Computed values

We ran HISS on an interstitial H atom near the interface of a GeO2 layer on Ge(110) (4.8 Å into the amorphous GeO2 from interface 2, bonded to 1 O at charge +1, bonded to 1 O at charge -1, Fermi level at the VBM of Ge, against H2 molecules) (remark: one site in one model; its depth differs with its charge; not checked against measurements) and found that its defect formation energy in charge state +1 is -0.22 eV.

When near-interface H interstitial in the o-HfO2(100)/a-Al2O3 stack (3.5 Å into the amorphous Al2O3 from interface 1, bonded to 1 O at charge +1, bonded to 2 Al at charge -1, Fermi level at the VBM of orthorhombic HfO2, against H2 molecules) is calculated with HISS (remark: one site in one model; its depth differs with its charge; not checked against measurements), the defect formation energy in charge state +1 is -3.87 eV.

We ran HSE06 on a Ga-site vacancy close to the HfO2/GaN(0001) interface (4.2 Å into the GaN from interface 2, the N face, (000-1), of GaN against HfO2, at a site bonded to 4 N, Fermi level at the VBM of GaN, against α-Ga) (remark: one site in one model; a hybrid's energy for a metal is a doubtful reference; not checked against measurements) and found that its defect formation energy in charge state 0 is 7.82 eV, its defect formation energy in charge state -1 is 9.14 eV, its defect formation energy in charge state -2 is 10.73 eV and its defect formation energy in charge state -3 is 12.76 eV.

We ran RPBE//rev-vdW-DF2 on Al/Ru-terminated RuAl(110) with adsorbed cyclo-C(CC)CCCHCH (remark: the same calculation in rev-vdW-DF2 missed its lab check) and found that its ΔE_form (ref. CH4(g) and H2(g)) is 10.98 eV.

When Ru(cyclo[C(CHCH3)CHCHCHCH]) adsorbed on Ru/Si-terminated CsCl-type RuSi(110) precovered with 12.3 Si per nm² (lateral cell area: 0.97 nm²) is calculated with rev-vdW-DF2 (remark: this method missed its lab check on clean surfaces; the surface itself rearranges), the formation energy relative to Ru(s), CH4(g) and H2(g) is 6.39 eV and the weakening of adsorption relative to the clean surface (positive if weaker) is -0.62 eV.

We ran optB88-vdW//rev-vdW-DF2 on CH2CCH(CH2)O adsorbed on Rh(100) (remark: the same calculation in rev-vdW-DF2 missed its lab check) and found that its formation energy E_f with respect to gaseous CH4, H2O and H2 is 3.80 eV.

When V_Ga close to the coherent Al0.5Ga0.5N/GaN(0001) heterointerface, Al0.5Ga0.5N strained to GaN (4.1 Å into the Al0.5Ga0.5N from interface 1, the Ga face, (0001), of GaN against Al0.5Ga0.5N, at a site bonded to 4 N, Fermi level at the VBM of GaN, against α-Ga) is calculated with HISS (remark: one site in one model; the defect moves or rebonds away from this site; a hybrid's energy for a metal is a doubtful reference; not checked against measurements), the defect formation energy in charge state +3 is 5.19 eV and the defect formation energy in charge state +2 is 6.56 eV.

When interstitial H defect near the a-SiO2/β-Ga2O3 interface with (010) orientation (3.4 Å into the amorphous SiO2 from interface 1, bonded to 1 O at charge +1, bonded to 1 Si at charge -1, Fermi level at the VBM of β-Ga2O3, against H2 molecules) is calculated with HSE06 (remark: one site in one model; not checked against measurements), the defect formation energy in charge state 0 is 2.27 eV.

We ran HSE06 on an O vacancy occupied by a single H atom in a-SnO2 (mean over 3 sites with 2 Sn around the site, Fermi level at the conduction band minimum, against ½O2 and ½H2) (remark: a learned potential made the glass; not checked against measurements; some of its traps are shallow in r2SCAN, and may ionise in a larger cell; at some sites another trap is over 1 eV lower) and found that its formation energy in charge state -1 is 3.51 eV.

When CH2CHCH2 on the Al-terminated (10-11) surface of Ni2Al3 is calculated with r2SCAN+rVV10//rev-vdW-DF2 (remark: the same calculation in rev-vdW-DF2 missed its lab check), the ΔE_form (ref. CH4(g) and H2(g)) is 1.92 eV.

We ran rev-vdW-DF2 on SiH3 adsorbed on Pt(111) (remark: this method missed its lab check) and found that its ΔE_form (ref. SiH4(g) and H2(g)) is -1.25 eV.

We ran RPBE//rev-vdW-DF2 on atomic oxygen adsorbed on ruthenium (0001) with CH3 preadsorbed at 5.9 per nm² (lateral cell area: 1.02 nm²) (remark: the same calculation in rev-vdW-DF2 missed its lab check on clean surfaces) and found that its ΔE_form (ref. H2O(g) and H2(g)) is -0.02 eV and its weakening of adsorption relative to the clean surface (positive if weaker) is 0.16 eV.

We ran r2SCAN+rVV10//rev-vdW-DF2 on CHCHCHCCH* on Co/Si-terminated CoSi2(110) (remark: the same calculation in rev-vdW-DF2 missed its lab check) and found that its ΔE_form (ref. CH4(g) and H2(g)) is 5.50 eV.

We ran r2SCAN on O_i near SiO2/4H-SiC on the polar (0001) and (0001̄) faces (model 3) (0.1 Å into the 4H-SiC from interface 1, the Si face, (0001), of 4H-SiC against SiO2, bonded to 1 C + 1 Si at charge 0, Fermi level at the VBM of 4H-SiC, against O2 molecules) (remark: one site in one model; not checked against measurements) and found that its defect formation energy in charge state 0 is -0.95 eV.

We ran r2SCAN on a Ge vacancy near the interface of pseudomorphic Si0.5Ge0.5 on Si(001) (7.7 Å into the Si0.5Ge0.5 from interface 1, at a site bonded to 3 Ge + 1 Si, Fermi level at the VBM of Si0.5Ge0.5, against Ge) (remark: one site in one model; not checked against measurements) and found that its defect formation energy in charge state +1 is 3.20 eV.

When SiHCl2* on Ni/Si-terminated NiSi(111) bearing 0.6 pre-adsorbed 1,4-diisopropyl-1,4-diazabutadiene (iPr-dad) molecules per nm² (1.54 nm² cell, iPr-dad: 1,4-diisopropyl-1,4-diazabutadiene) is calculated with rev-vdW-DF2 (remark: this method missed its lab check on clean surfaces), the formation energy E_f with respect to gaseous HCl, SiH4 and H2 is -2.81 eV.

When Al(acac)(CH3) adsorbed on Al/Cu-terminated η2-CuAl(001) (axes b < c < a) (acac: acetylacetonate) is calculated with rev-vdW-DF2 (remark: this method missed its lab check), the formation energy w.r.t. Al(s) + CH4(g) + H2O(g) + H2(g) is 1.96 eV.

We ran rev-vdW-DF2 on SiHI2 adsorbed on Si-terminated IrSi(011) (b < a < c) precovered with 8.3 I nm⁻² (lateral cell area: 1.57 nm²) (remark: this method missed its lab check on clean surfaces; the layer rearranges into a higher form than its reference, and a lower one may exist; an adsorbed state may be short-lived) and found that its formation energy E_f with respect to gaseous HI, SiH4 and H2 is -0.63 eV and its weakening of adsorption relative to the clean surface (positive if weaker) is 2.83 eV.

We ran HSE06 on a near-interface H_i at the GaAs(001)/pseudomorphic Al0.25Ga0.75As interface (5.7 Å into the GaAs from interface 1, bonded to 1 As + 1 Ga at charge +1, bonded to 1 Ga at charge -1, Fermi level at the VBM of GaAs, against H2 molecules) (remark: one site in one model; its depth differs with its charge; not checked against measurements) and found that its defect formation energy in charge state -1 is 2.42 eV.

When O_i at the SiO2/Al0.25Ga0.75N interface for both polarities of Al0.25Ga0.75N (2.4 Å into the Al0.25Ga0.75N from interface 2, the N face, (000-1), of Al0.25Ga0.75N against SiO2, bonded to 2 Al + 2 Ga at charge +2, bonded to 2 Al + 1 Ga at charge -2, Fermi level at the VBM of Al0.25Ga0.75N, against O2 molecules) is calculated with r2SCAN (remark: one site in one model; includes a wider rearrangement of the stack; the defect moves or rebonds away from this site; not checked against measurements), the defect formation energy in charge state +2 is -1.65 eV.

We ran HSE06 on one added water molecule (whole or as two hydroxyls) in amorphous In-Ga oxide (In:Ga = 3:1) (at a site beside a void where it rests at charge 0 as two hydroxyls, with O bonded to In at 2.06 Å, In at 2.16 Å, and O bonded to In at 2.17 Å, In at 2.21 Å, Fermi level at the conduction band minimum, against water vapour) (remark: a learned potential made the glass; not checked against measurements, and a related check on crystals missed; without dispersion; one site in one model; includes a lasting rearrangement of the glass) and found that its formation energy in charge state 0 is -0.87 eV.

We ran HISS on a Ga vacancy near the Al2O3/In0.5Ga0.5As(001) (As-terminated) interface (5.4 Å into the In0.5Ga0.5As from interface 2, the lower As-terminated (001) face of In0.5Ga0.5As against Al2O3, at a site bonded to 4 As, Fermi level at the VBM of In0.5Ga0.5As, against α-Ga) (remark: one site in one model; a hybrid's energy for a metal is a doubtful reference; not checked against measurements) and found that its defect formation energy in charge state -2 is 4.85 eV and its defect formation energy in charge state -3 is 5.69 eV.

We ran r2SCAN on a P vacancy near the Al2O3/InP(001) (In-terminated) interface (2.0 Å into the InP from interface 1, the upper cation-terminated (001) face of InP against Al2O3, at a site bonded to 4 In, Fermi level at the VBM of InP, against black P) (remark: one site in one model; not checked against measurements) and found that its defect formation energy in charge state +3 is 1.67 eV and its defect formation energy in charge state +2 is 1.92 eV.

When COOH adsorbed on the TiSi2 (131) facet terminated by silicon and titanium (C54 structure, a axis shortest, c axis longest) is calculated with RPBE//rev-vdW-DF2 (remark: the same calculation in rev-vdW-DF2 missed its lab check), the formation energy E_f with respect to gaseous H2O, CH4 and H2 is 1.63 eV.